Computed values

Calculations on the loss of one H atom from adsorbed C₂H₂ to the Co/Si-terminated CoSi₂(110) surface, leaving CHC* and H* with optB88-vdW//rev-vdW-DF2 (remark: the same calculation in rev-vdW-DF2 missed its lab check) yield an activation barrier from the adsorbed reactant of 1.93 eV and an energy of the transition state relative to the gas-phase reactant of -0.63 eV.
Calculations on the reaction PtO(cod)* → PtO* + cod* on Pt(111) (cod: 1,5-cyclooctadiene) with rev-vdW-DF2 (remark: this method missed its lab check; a much lower path may exist; DFT didn't follow the whole path) yield an activation barrier from the adsorbed reactant of 1.79 eV.